When manganese rhodium oxide (MnRhO4) (Cmmm) is calculated with r²SCAN+U, the hyperbolic bandwidth is 0.19 eV and the average imaginary part of the interband relative permittivity (800–2500 nm) is 4.3.

When the Sr-Y-Ag compound SrY5Ag6 (Cmmm) is calculated with r2SCAN meta-GGA, the hyperbolic bandwidth is 0.00 eV and the average imaginary part of the interband relative permittivity (800–2500 nm) is 27.